Simulation summary

Compound & Symmetry & System & Method & Magnetization M [μ_B/atom] \\
\hline
cubic GaCu$_2$Mn & Fm-3m & - & DFT (PBEsol) & 0.88 \\
tetragonal CuPtCo(110) & I4mm & 11.3 Å thick film & DFT (PBEsol) & 0.72 \\